Computed values

| Compound | Symmetry | Method | Remark | Mixing enthalpy with respect to I4/mmm HfGaAl2 and I4/mmm HfGaTl2 [meV/atom] |
|---|---|---|---|---|
| Hf-Ga-Al-Tl compound HfGaAlTl | No. 22 | DFT (LDA) | doubtful: it includes the strain energy of another functional's geometry | 3.870 |